We ran PBE on WS3 in P4/ncc (remark: doubtful) and found that its calculated band gap is 0.94 eV.
When ZrRuSi in P-62m, hexagonal (+3% (11-20) biaxial strain) is calculated with r²SCAN, the lattice parameter along the a axis is 6.795 angstrom, the c-axis length is 3.808 angstrom, the ρ is 7.408 g/cm3, the nearest-neighbor distance averaged over all atoms is 2.597 angstrom, the shortest Zr nearest-neighbour distance is 2.761 angstrom and the maximum distance from Zr to its first-shell neighbors is 3.148 angstrom. Experimentally, unstrained ZrRuSi (Fe2P type, P-62m) has a = 6.684, c = 3.672 Å (298 K).